crystal	space group	functional	result
Tl2HgPaI6	R3	r2SCAN+rVV10	energy of formation -0.80 eV/atom
VFe6Sn	P4/mmm	r2SCAN meta-GGA	unscreened plasma energy of free electrons 4.30 eV; least unscreened plasma energy over polarisations 3.40 eV; lowest plasmon 15.47 eV; sunlight absorbed by an opaque piece 40 %; daylight through a 10 nm film 19 %; width of hyperbolic range 0.00 eV
hexagonal Cs4K2BiAs	#187	r2SCAN+rVV10	mean electron mass 0.19 m_e
orthorhombic V2FePd5	#55	r2SCAN meta-GGA	energy of formation -0.26 eV/atom